Simulation summary

Within DFT-PBEsol, MnRu2In3 (P4/mmm) is found to have an electronic DOS in a window of about ±0.2 eV centered on the Fermi energy of 0.572 states/eV per atom, a spin polarization around the Fermi energy of -29.71 %, a highest spin moment of any atom of 3.078 μ_B, a magneto-crystalline anisotropy energy per atom (positive values indicate an easy axis) of -0.079 meV atom⁻¹, a MAE density (easy axis if positive) of -0.774 MJ/m³ and an orbital moment m_orb of the most strongly magnetic element of 0.038 μ_B.

FeZrMgGe2 (C2/m, #12) was studied in DFT (r2SCAN), where its electronic DOS in a window of about ±0.2 eV centered on the Fermi energy equals 0.616 states/eV per atom.

Experimentally, MnTe2 (cubic, Pa-3) has an ordered moment of 5 μB (for Mn, 4.2 K). MnTe2 (R-3m, #166) was studied in LDA (VWN), where its electronic DOS in a window of about ±0.2 eV centered on the Fermi energy equals 0.722 states/eV per atom, its spin polarization around the Fermi energy equals 0.35 % and its highest spin moment of any atom equals 3.172 μ_B.

Within WC, Al3CuNiPdY3 (P-6, #174) is found to have an electronic DOS in a window of about ±0.2 eV centered on the Fermi energy of 0.751 states/eV per atom.

Within r2SCAN+SOC, W2MoHfSi4 (Pmmm, #47) is found to have an electronic DOS in a window of about ±0.2 eV centered on the Fermi energy of 0.531 states/eV per atom.

Sc2MgO (R-3m, #166) was studied in HSE12, where its electronic DOS in a window of about ±0.2 eV centered on the Fermi energy equals 0.393 states/eV per atom, its average v_F equals 4.532 10⁵ m/s, its VRH shear modulus G equals 52.14 GPa, its Young's modulus E in the Hill approximation equals 129.6 GPa, its elastic stiffness constant C11 equals 191.6 GPa and its elastic stiffness constant C12 equals 37.28 GPa.

Ti2Ge (I4/mcm, #140) was studied in LDA (VWN), where its electronic DOS in a window of about ±0.2 eV centered on the Fermi energy equals 0.560 states/eV per atom.

Within hybrid DFT (HSE06), Mo3Ti5 (P4/mmm, #123) (-0.75% uniaxial strain along [001]) is found to have an electronic DOS in a window of about ±0.2 eV centered on the Fermi energy of 0.928 states/eV per atom.